Calculations on neutral platinum on the cobalt site (site 3 of 3) in Fe6Co3PtNi2 (Imm2) (supercell size: 36 atoms) with DFT (PBEsol) yield a mean radial shift ⟨Δr⟩ of the defect's first neighbours (negative if inward) of 0.056 angstrom and a maximum displacement of a host atom from its unrelaxed position of 0.089 angstrom. With HSE06 hybrid DFT, we obtain for a neutral Sn-on-Na antisite (site 2 of 2) in Na2CdSnCl6 (R3) (30-atom cell) (remark: doubtful) a net spin magnetic moment per cell of 1 Bohr magnetons. Calculations on an antimony substitutional on niobium in 211 MAX phase Nb2AlC (1 out of 16) with r²SCAN+rVV10 yield a D(E) averaged from about 0.4 eV below to about 0.4 eV above EF of 0.376 states/eV per atom. Calculations on I substituting for Te (site 1 of 7) in HgZn6Te7 (P1) (1 in 14) with HSE06 hybrid DFT (remark: doubtful: it includes the strain energy of another functional's geometry) yield a substitution energy E_sub of 1.2 eV. Calculations on Sc2TeS (R3m) with PET-OMAD-S (machine-learned potential) yield a mean atomic volume of 20 Å³/atom. With SevenNet-0 (machine-learned potential), we obtain for V6Fe7 (R-3m) a K0 of 191 GPa. With vdW-DF3-opt1, we obtain for the (101) face of LaY2Sc2 (P4/mbm) (11.5 Å thick film) an electron work function of 3.2 eV. With WC, we obtain for Sc3PdCu8 (P3m1) a D(E) averaged from about 0.4 eV below to about 0.4 eV above EF of 0.611 states/eV per atom. Calculations on Ag4Ga3 (Fmm2) with N12 yield a calculated VBM–CBM gap of 0.0 eV. With r²SCAN+SOC, we obtain for the (100) face of Ta8Pt (I4/mmm) (19.2 Å thick film) a D(E) averaged from about 0.2 eV below to about 0.2 eV above EF of 0.844 states/eV per atom. With GAM, we obtain for K2FeRuO6 (R-3m) a calculated VBM–CBM gap of 0.0 eV. With HSE06 hybrid DFT, we obtain for the (010) surface of Ge5S2SeTe2 (Cm) (5.9 Å film) an EA of 4.4 eV.